First-principles data

## GaP(001) (P42/mnm), slab thickness = 5.8 Å
DFT-PBEsol results
γ_surf: 0.84 J/m^2
measured: GaP (F-43m): surface energy 1.5 J/m² (single crystal, (110) face, indentation bend fracture)

## Pb2SiGeO6 (Fm-3m)
DFT-PBEsol results
polycrystalline longitudinal elastic wave velocity vl: 6.179 km/s
transverse sound velocity vt of the polycrystalline aggregate: 3.575 km/s
ΘD (elastic): 535.7 K

## Hg3STe2 (I-4m2), (100) surface, 4.5 Å film
DFT-HSE06 results
calculated band gap Eg: 1.61 eV

## Mn2Fe2PdNi5 (Pmmm)
DFT-PBEsol results
density of states within about 0.4 eV of the Fermi energy: 1.149 states/eV per atom
near-EF spin polarization: 7.14 %
G_VRH: 76.45 GPa
isotropic Young's modulus in the Voigt–Reuss–Hill (VRH) scheme: 197.4 GPa
largest normal-mode wavenumber at the simulation cell's Brillouin-zone center: 295.0 cm^-1
max. atomic spin moment ms: 2.993 μB

## Al6AsSb5(100) (C2), slab thickness = 19.3 Å
DFT-HSE06 results
ionization potential (IP): 5.31 eV

## K2Li2HfSe4 (C2/m)
PET-MAD-S 1.6 (machine-learned potential) results
volume: 24.2 Å3/atom

## IrNi3Si4 (R3), neutral Ni vacancy, 32-atom cell
DFT-PBEsol results
density of states within about 0.4 eV of the Fermi energy: 0.314 states/eV per atom

## Cs2TlMnCl6 (Fm-3m), (110) surface, 11.2 Å film
r²SCAN+rVV10 results
work function: 5.61 eV